Simulation summary

* Hf4PdGa3 [No. 25]: DFT-r2SCAN bare intraband plasma frequency ħω_p 3.29 eV, smallest principal Drude plasma energy ħω_p 2.08 eV, lowest plasmon excitation energy 15.39 eV, localised surface plasmon Q factor (−ε1/ε2) for 633 nm light 0.14, solar absorptance αs (opaque) 44 %, visible transmittance T_vis at a film thickness of 10 nm 34 %